Calculated properties

NaLi5O6 (space group Cm) was studied in DFT-r2SCAN, where its one-third of the trace of the high-frequency dielectric tensor equals 2.627 and its isotropically averaged refractive index n(λ → ∞) equals 1.621.
Within DFT-PBEsol, GaSH (space group P-6m2) is found to have a computed Eg of 0.0 eV.